First-principles data

Calculations on a Si atom occupying a Hf lattice site adjacent to a Ta atom occupying a Hf lattice site in hafnia (HfO<sub>2</sub>) (Pca2<sub>1</sub>) (charge +1, C1 symmetry, local vibrational mode: the 2nd highest of 3, mainly a stretch of O-Si) with r2SCAN (remark: its lab check passed, but had no case like this; the structure may be metastable in r2SCAN) yield a harmonic vibrational frequency shift on substituting ³⁰Si for the defect's ²⁸Si of -2.0 cm-1.

Calculations on a Si atom occupying an In lattice site in CuAu-type InGaAs<sub>2</sub> (In and Ga in alternate (001) planes (the real alloy is mostly random), charge +1, D2d symmetry, local vibrational mode: the highest of 2) with r2SCAN yield a harmonic vibrational frequency shift on substituting ³⁰Si for the defect's ²⁸Si of -10.0 cm-1.